DFT results

Task: estimate the HSE06 on r2SCAN geometries result for the recoil ejection of Cl from the surface of (111)-oriented Si slab with one Si-H bond per top atom, to which 2.6 HCl per nm² is then added (Cl recoil perpendicular to and away from the surface, outermost site, 1 Cl–Si surface bond, cell area 1.15 nm², 0 K) (remark: the same calculation in r2SCAN missed its lab check on differences between elements' cohesive energies).
Answer: frozen-atom removal energy (to take neutral Cl far away with every atom frozen) 4.42 eV